At the DFT (PBEsol) level, CsRuHgAs in P4/nmm shows a ΔE_f of -0.33 eV per atom.
At the r2SCAN meta-GGA level, LaNiC2 (lanthanum nickel carbide) in Cc shows a ΔE_f of -0.33 eV per atom.
According to r2SCAN meta-GGA, RhSmSi3 in I4mm has a ΔE_f of -0.83 eV per atom.
According to r2SCAN meta-GGA, Li7VN4 in P42/nmc has a ΔE_f of -0.91 eV per atom.
At the r2SCAN+rVV10 level, ordered Sn0.5Ge0.5ClF in P21 shows a ΔE_f of -1.72 eV per atom.
At the r2SCAN+rVV10 level, KAuS2H2 in C2 shows a ΔE_f of -0.50 eV per atom.
At the r2SCAN+rVV10 level, Cs2TiF6 (cesium hexafluorotitanate) in P-3m1 shows a ΔE_f of -3.60 eV per atom.
At the r2SCAN meta-GGA level, Li2BaPt2 in P4/mmm shows a ΔE_f of -0.70 eV per atom.
According to r2SCAN meta-GGA, Co2Mg3O6 in C2/m has a ΔE_f of -2.11 eV per atom.
At the r2SCAN meta-GGA level, W2B (ditungsten boride) in I4/mcm shows a ΔE_f of -0.27 eV per atom. In the lab, W2B (I4/mcm) shows a formation enthalpy of -66.9 kJ/mol (tetragonal, 298 K).
According to optB86b-vdW, HgFrSb in P63/mmc has a ΔE_f of -0.35 eV per atom.
At the r2SCAN+rVV10 level, InHg2AgTe4 in I-42m shows a ΔE_f of -0.24 eV per atom.
At the r2SCAN+rVV10 level, MgWO4 (magnesium tungstate) in C2/m shows a ΔE_f of -2.65 eV per atom. In experiments on MgWO4 (P2/c), the formation enthalpy is -366.3 kcal/mol, or -2.647 eV/atom (298 K).
According to r2SCAN meta-GGA, AuLi2Na2 in P4/nmm has a ΔE_f of -0.20 eV per atom.
At the r2SCAN+rVV10 level, Sn3Se2S4 in C2/m shows a ΔE_f of -0.49 eV per atom.
At the r2SCAN+rVV10 level, Pd2RbSe3 in P-3m1 shows a ΔE_f of -0.68 eV per atom.